formula	symmetry	measured	method	shear modulus [GPa]	Young's modulus (Y) [GPa]	Poisson ratio (ν)	mass density [g/cm3]	bulk modulus under hydrostatic loading [GPa]	Ranganathan–Ostoja-Starzewski anisotropy index
orthorhombic Na2PtO2	#71	-	DFT-r2SCAN	31.2	82.6	0.33	6.71	75.5	3.6
2H-silicon carbide	#186	density 3.2 g/cm³ (2H wurtzite, single crystal, X-ray density, X-ray diffraction); SiC (mixed 4H and 6H, P63mc): Young's modulus 435 GPa (ceramic, 1.5 wt% C added, about 0.6 wt% O in powder); SiC (α, P63mc): shear modulus 200 GPa, Poisson's ratio 0.19 (ceramic); SiC (β (cubic), F-43m): bulk modulus 224 GPa	DFT-r2SCAN	201	466	0.16	3.22	228	0.17
orthorhombic Pd4InSb3	#44	-	DFT-r2SCAN	32.6	89.5	0.37	9.23	116	1.5
LaCo2GeB	I4mm	-	DFT-r2SCAN	70.0	176	0.26	7.40	118	0.48
orthorhombic Sr3Al2N4	#52	Sr3Al2N4 (orthorhombic): density 4.38 g/cm³ (single crystal, calculated from lattice parameters)	DFT-r2SCAN	49.4	126	0.28	4.39	93.1	0.53
brownmillerite-type Sr2Fe2O5	#46	-	r2SCAN+U	57.2	149	0.31	4.98	128	0.25
orthorhombic Mg14MnFeO16	#47	-	r2SCAN+U	122	293	0.21	3.86	166	0.13
cubic NiCu7	#225	-	DFT-r2SCAN	62.8	168	0.34	9.27	172	1.9
tetragonal Hf2ZrSi2	#127	-	DFT-r2SCAN	99.3	242	0.22	9.21	143	0.36
tetragonal Sr2CuN2	#139	-	DFT-r2SCAN	36.0	93.2	0.29	4.85	74.6	0.76
orthorhombic Ca2YPt	#38	-	DFT-r2SCAN	18.9	48.2	0.28	4.68	33.4	0.45
tetragonal Mg4PdZn3	#123	-	DFT-r2SCAN	28.1	73.8	0.31	4.91	65.5	7.0